Simulation summary

r²SCAN+rVV10 run on Cl/Ru(10-10) with 8.7 Cl atoms nm⁻² adsorbed on the originally clean surface, 0.92 nm² cell (remark: from a provisional projection; r2SCAN+rVV10's magnetism here may be an artefact) finished: mean ICOHP per Cl–Ru bond, added Cl with 3 Ru neighbours = -1.79 eV, ICOBI_avg (Cl–Ru) for added Cl with 3 Cl–Ru bonds = 0.25